## monoclinic AgRu(SO4)2 [C2/m]
r2SCAN meta-GGA results
remark: without LO-TO splitting
highest-frequency Γ mode without LO–TO splitting: 1278 cm⁻¹